{"compound": "Lu3Pd", "space_group": "Pnma", "system": "(021) surface plane", "method": "r2SCAN+rVV10", "surface energy [J/m2]": 1.43}
{"compound": "HfZrFe2Ru2Si2", "space_group": "P-4m2", "system": "(112) surface plane, no spin", "method": "r2SCAN", "surface energy [J/m2]": 2.35}
{"compound": "Y4HfN5", "space_group": "C2/m", "system": "(31-2) surface plane", "method": "r2SCAN", "surface energy [J/m2]": 1.22}
{"compound": "BiTi6S13Cl", "space_group": "P1", "system": "(001) surface plane", "method": "r2SCAN+rVV10", "surface energy [J/m2]": 0.16}
{"compound": "KNdS2", "space_group": "R-3m", "system": "(10-17) surface plane", "method": "r2SCAN+rVV10", "surface energy [J/m2]": 0.59}
{"compound": "La7Sc8ThO24", "space_group": "Pm", "system": "(101) surface plane", "method": "r2SCAN", "surface energy [J/m2]": 1.25}
{"compound": "CsAgZrS3", "space_group": "P21/m", "system": "(110) surface", "method": "r2SCAN+rVV10", "surface energy [J/m2]": 0.51}
{"compound": "Hf3Zn3N", "space_group": "Fd-3m", "system": "(311) surface plane", "method": "r2SCAN", "surface energy [J/m2]": 2.06}